First-principles data

Ti3GeO8 (P2/m, #10); PBE0; calculated lowest direct bandgap 4.02 eV; ρ 4.74 g cm⁻³; energy relative to competing phases 27 meV per atom